Calculated properties

We ran r2SCAN on the 193Ir Mössbauer spectrum of KIrF6 in R-3 and found that its quadrupole splitting (QS) at the Ir site is 7.21 mm/s, its electric field gradient V$_{zz}$ at Ir is 46.4 ×10²¹ V/m² and its quadrupole asymmetry parameter for iridium is 0.21.
We ran r2SCAN on BaPtAu11 in C2/m and found that its electric field gradient V$_{zz}$ at Pt is 13.4 ×10²¹ V/m² and its quadrupole asymmetry parameter for platinum is 0.69.
When electrons as charge carriers in Ge$_2$As$_2$Se$_5$ in P$\bar{3}$m1, trigonal is calculated with r²SCAN+SOC (remark: The undoped crystal's own electrons and holes change the coefficient by 10 μV/K or more up to 10¹⁸ per cm³ at 600 K and up to 10¹⁹ at 900 K, and the second set's often at heavier doping and lower temperature too. Those values hang on the gap, and on giving electrons and holes the same relaxation time. r2SCAN usually makes a gap too narrow. HSE06 gives these bands a gap of 0.70 eV), the Seebeck coefficient α for a doping density of 1e+18/cm³ at 900 K is -24 uV/K.
When an iron atom occupying a gallium lattice site (FeGa) in ordered Ga$_{0.5}$Al$_{0.5}$N in Pmc2$_1$, orthorhombic (growth conditions most conducive to defect formation) is calculated with r²SCAN with HSE06 band edges, the formation energy (charge +3, Fermi level at VBM) is 0.45 eV and the formation energy (charge +2, Fermi level at VBM) is 0.30 eV.
When NaRe2O2F6 in C2/m is calculated with r2SCAN, the T$_{vis}$ of a 10 nm film is 81 %.
We ran r²SCAN+SOC on Na$_3$CrH$_7$ in Cm, monoclinic and found that its orbital moment per Cr atom for M ∥ [1 0 0.26] is -0.012 μ_B and its orbital magnetic moment of chromium with spins along the b axis is -0.012 μ_B.
We ran r²SCAN+U on Ca$_2$CoRuO$_6$ in P$\bar{1}$, triclinic and found that its shortest Co–O bond length is 1.89 Å, its shortest Ru–O bond length is 1.94 Å and its shortest Ca–O bond length is 2.29 Å.
We ran r²SCAN+rVV10 on AuCa2Te in Cmcm, #63 and found that its electric field gradient V$_{zz}$ at Au is 12.3 ×10²¹ V/m², its quadrupole asymmetry parameter for gold is 0.84, its Au quadrupolar coupling constant C$_Q$ (absolute value) is 163 MHz and its highest Au NQR frequency is 90.4 MHz.